Computed values

Task: estimate the PBEsol ΔSCF on r2SCAN+rVV10 geometries result for a C atom (bonded to H, O and 2 C; one of 4 alike) of intact adsorbed Hf(OiPr)4 on amorphous SiO₂ with 4.1 OH groups/nm² (surface concentration Γ = 0.34 nm⁻²) (remark: not checked against measurements; one small patch, and a learned potential made the glass; the surface is metastable, as it has a lower form; at best metastable, as a reacted form is lower).
Answer: core-level C 1s binding-energy shift (relative to C bonded to H, O and 2 C in gaseous Hf(OiPr)4) -0.25 eV

Task: estimate the r2SCAN ΔSCF on r2SCAN+rVV10 geometries result for a C atom (bonded to 3 H and N; one of 8 alike) of intact adsorbed Zr(NMe2)4 on amorphous HfO₂ with 6.7 OH groups/nm² (surface concentration Γ = 0.84 nm⁻²) (remark: not checked against measurements; one small patch, and a learned potential made the glass; at best metastable, as a reacted form is lower; a bond of the surface opens).
Answer: C 1s core-level shift (CLS) vs. gas-phase Zr(NMe2)4 C bonded to 3 H and N, mean of 8 alike atoms -0.56 eV, initial-state part of the C 1s shift (relative to C bonded to 3 H and N in gaseous Zr(NMe2)4, a mean over 8 such atoms) 0.19 eV and final-state contribution to the C 1s core-level binding-energy shift relative to C bonded to 3 H and N in gas-phase Zr(NMe2)4, averaged over 8 such atoms -0.75 eV